First-principles data

CuGdGe in P-6m2, hexagonal, element: H
functional: the filling of voids (a learned potential's choice of filling)
H atoms taken up per formula unit: 1